Calculated properties

With HSE06+D3(BJ), we obtain for As3PTe6 in Pm, #6 (remark: doubtful: the cell and its end members may not have kept one structure) a mixing energy relative to As2Te3 and P2Te3 in the R-3m structure of 0.596 meV/atom.